DFT results

When BiSbSeTe2 (space group C2/m) (ε_biax = -1.5% in the (100) plane) is calculated with PBE+D3(BJ) (remark: doubtful: the gap is so narrow that the bands may be crossed or inverted), the calculated band gap is 0.02 eV.